[HSE06 hybrid DFT] orthorhombic Ba3ScAlO6 [#63] (remark: doubtful: it includes the strain energy of another functional's geometry): enthalpy of mixing ΔH_mix from the I4/mmm end members Ba3Al2O6 and Ba3Sc2O6 = -14.98 meV atom⁻¹
[r2SCAN meta-GGA] orthorhombic Ba6ScAl3O12 [#38] (remark: doubtful: the cell and its end members may not have kept one structure): enthalpy of mixing ΔH_mix from the I4/mmm end members Ba3Al2O6 and Ba3Sc2O6 = 0.069 meV atom⁻¹